Computed values

crystal & case & method & remark & result \\
\hline
reaction [TeO(OH)$_{5}$]⁻(aq) ⇌ [TeO$_{2}$(OH)$_{4}$]²⁻(aq) + H⁺(aq) & - & ωB97M-V/SMD//B3LYP-D4 with 12 explicit outer waters & this method missed its lab check; the method's mean absolute error on like measurements is 1.6 log units & pK_a at 25 °C 11.1; standard reaction Gibbs energy at 25 °C 63.3 kJ mol⁻¹ \\
the aqueous equilibrium C5H10NO2⁺ ⇌ C5H9NO2 + H⁺ & ligand, in any protonation state: L-prolinate & ωB97M-V/SMD//B3LYP-D4 with 12 explicit outer waters & the method's mean absolute error on like measurements is 1.1 log units & pK_a at 25 °C 0.5; standard reaction Gibbs energy at 25 °C 2.7 kJ mol⁻¹ \\
the aqueous equilibrium [WO2(C4H4O6)(OH)]⁻ + H2O ⇌ [WO2(C4H3O6)(OH)(H2O)]²⁻ + H⁺ & ligand, in any protonation state: L-tartrate & LC-ωPBE-D3(BJ)/SMD//B3LYP-D4 with no outer waters and a literature proton hydration energy & the same calculation in ωB97M-V/SMD missed its lab check; the method's mean absolute error on like measurements is 4.1 log units & pK_a at 25 °C 4.6 \\
aqueous-phase conversion of [As(OH)$_{2}$(H$_{2}$O)]⁺ to [As(OH)$_{3}$] with release of H⁺ & - & ωB97M-V/C-PCM//B3LYP-D4 with no outer waters and a literature proton hydration energy & the same calculation in ωB97M-V/SMD missed its lab check & pK_a at 25 °C -16.2 \\